Calculated properties

crystal  symmetry  case  theory  result
SrRhGa  P4/nmm, no. 129  (101) face, 15.0 Å film  DFT (PBEsol)  workfunction 3.77 eV
PtAgBi2  P-3m1, no. 164  antimony substitutional on bismuth (Sb_Bi), 1 in 18  DFT (r2SCAN)  density of states within about 0.4 eV of the Fermi energy 0.355 states/eV per atom